Simulation summary

LDA run on ilmenite-type magnesium metastannate (R-3), (0001) face, slab thickness = 18.6 Å finished: electron affinity = 3.29 eV
PBEsol run on Bi2GaSbTe6 (Cm) finished: volume = 30.8 Å³ per atom
r2SCAN run on GeNi2PdPtSi3 (Pm) finished: volume = 13.8 Å³ per atom
LDA run on AlBaSi (P-6m2), (11-20) face, slab thickness = 4.3 Å (remark: doubtful) finished: density of states within about 0.2 eV of the Fermi level = 1.227 states/eV per atom